We ran PET-OMAD-S (machine-learned potential) on the (110) facet of zincblende Si$_{0.5}$Ge$_{0.5}$ (7.9 Å layer with hydrogen surface passivation) and found that its E$_{surf}$ with the bulk solid and H$_2$ molecules as reference states is 0.227 J/m2.
We ran r²SCAN on the (110) facet of BC8 Ge (4.9 Å layer with hydrogen surface passivation) and found that its E$_{surf}$ with the bulk solid and H$_2$ molecules as reference states is 0.288 J/m2.